Computed values

H diffusion along the coincidence interface of Rh(111) with Ti(0001), matched at 16:13 surface cells, rotated by 13.9°, Ti strained by 1.6% and 1.6%
functional: DFT-PBEsol
remark: the same calculation in r2SCAN missed its lab check; an idealized interface; the defect probably lies lower away from the interface; a lower state lies just beyond the searched zone
energy difference between interstitial H and the most stable state of H there: 0.00 eV